Computed values

Crystal; Symmetry; Case; Functional; Remark; Result
rutile SnO2, clean (110) surface; -; ordered monolayer of the carboxylic acid C7HF5O2 (R-COOH → RCOO* + H*, R = pentafluorophenyl, H* on a surface anion), packing density 1.86 molecules/nm², 2 per supercell; r²SCAN+rVV10 on rev-vdW-DF2 geometries; "not checked against measurements; sensitive to the slab's thickness"; monolayer formation energy per molecule from the uncoated substrate and the vapor (negative values favorable) -3.31 eV
(0001) face of ruthenium with 25% of its hcp hollows filled by oxygen in a 2×2 superstructure; -; "Si atom (in a molecule with no bond to the surface; bonded to O and 3 C) of intact adsorbed SiMe3(OMe), at a coverage of 0.99/nm²"; r²SCAN+rVV10; -; "r(Si-O) 1.68 Å; r(Si-C) 1.86 Å; height relative to the topmost heavy atom of the surface before adsorption 2.5 Å"
the reaction CH3CH2I* → CH2CH2I* + H* on Rh(111) precovered with 2.5 Me-amd per nm²; -; 1.57 nm² cell, Me-amd: N,N'-dimethylacetamidinate; rev-vdW-DF2; a reactant or product has no intact minimum; "length of the breaking C-H bond in the transition state 1.45 Å; transition-state imaginary-mode wavenumber with immobile slab atoms, sign dropped 802 cm⁻¹; net adsorbate charge at the transition state from Bader analysis -0.23 e; ZPVE correction to the forward barrier height -0.16 eV"
HfB2; P6/mmm, no. 191; structure type AlB2, tensile axis ∥ [0001], other σ_ij = 0; DFT (PBEsol); -; "σ_true at 15% tensile strain 45.1 GPa; σ_true at 17.5% tensile strain 49.2 GPa; σ_true at 20% tensile strain 52.6 GPa; σ_true at 22.5% tensile strain 55.4 GPa; σ_true at 25% tensile strain 57.7 GPa; σ_true at 27.5% tensile strain 59.2 GPa"
sigma-9 (114)[1-10] symmetric tilt grain boundary in bcc W containing Zn; -; A = 0.85 nm² per solute; DFT (PBEsol); only its sign in r2SCAN was checked against measurements; free-surface minus interface segregation energy per solute atom (Rice-Wang, negative = embrittling), with the most stable site on either fracture surface -1.57 eV
amorphous In-Ga-Zn oxide (In:Ga:Zn = 2:1:2); -; "Zn atom (bonded to 4 O; 3.86 Å from the defect) at an O vacancy with one H 2.2 Å away (charge -1; as H on metal; the missing O was bonded to 3 In and 1 Ga; the metals nearest to the vacant site are Ga at 1.6 Å, In at 2.2 Å, In at 2.5 Å, In at 2.5 Å and Ga at 3.4 Å)"; r2SCAN meta-GGA; "such values missed their lab check; a learned potential made the glass; it may ionize in a larger cell; metals trap two of the electrons, and in HSE06 such forms are almost never as stable as charge +1"; "⁶⁷Zn C_Q 21.6 MHz; electric field gradient asymmetry parameter 0.87"
aqueous-phase Si–Br bond breaking by F⁻ attack on a Si(SiH3)3–Br cluster representing silicon after halogen etching; -; 1 M etchant, 4 more waters treated explicitly, associative channel; LC-ωPBE-D3(BJ)/SMD//B3LYP-D4; "this method missed its lab check; rough, as its top isn't a saddle"; "effective activation Gibbs energy at 25 °C (maximum rise above the lowest preceding minimum, reactants included) 26.3 kJ/mol; common logarithm of the transition-state theory (TST) rate per bond per second in 1 molar etchant at 25 °C 8.2"
CaF2; Fm-3m; Be on Ca's site; HSE06 hybrid DFT; the host's gap may be too narrow; "transition level ε(2-/0) measured from the VBM 9.07 eV; transition level ε(2-/0) measured down from the CBM 0.37 eV"
wet-etch step in which HF in water breaks the Si-N bond of the SiCN cluster model SiF3-N(CH3)SiH3; -; 1 M etchant, 3 more waters treated explicitly, associative channel; ωB97M-V/SMD//B3LYP-D4; "this method missed its lab check; the change with temperature is unreliable; ωB97M-V's Si-N barriers are far below those from measured etch rates"; "effective activation Gibbs energy at 80 °C (maximum rise above the lowest preceding minimum, reactants included) 49.1 kJ/mol; common logarithm of the transition-state theory (TST) rate per bond per second in 1 molar etchant at 80 °C 5.6"
clean h-La2O3(0001) surface; -; "C atom (bonded to H and 2 C; one of 3 alike) of intact adsorbed pyridine, at a coverage of 0.83/nm²"; HSE06 ΔSCF on r²SCAN+rVV10 geometries; "not checked against measurements; a little less sure, as it converged slowly"; C 1s core-level shift relative to C bonded to H and 2 C in gas-phase pyridine, averaged over 3 such atoms -0.39 eV
zincblende GaAs; F-43m, no. 216; Ga-on-As antisite defect neighboring a Ga-on-As antisite defect (GaAs–GaAs), charge +1, spin 1/2, about Cs symmetry, nucleus: As with 4 Ga at 2.44 to 2.47 Å, 4.18 Å from the atom with the most spin, mean of 2 alike; DD-PBE0 on HSE06 geometries; the ground state is unsure; "C_Q(⁷⁵As) 15.4 MHz; Voronoi spin population of the atom 0.048 electrons"
splitting of surface-bound CH3OH into surface-bound CH3 and OH on the Si-terminated (210) face of HfSi (b shortest, a longest); -; -; optB88-vdW//rev-vdW-DF2; not checked against measurements; surface reaction energy ΔE, each adsorbate in its own cell -0.80 eV